Calculated properties

According to DFT-PBEsol, Al2AsSb (P-4m2) (+2% uniaxial strain along [110]) has an energy relative to the unstrained cell of 2.041 meV/atom and a uniaxial stress, positive in tension of 1.295 GPa.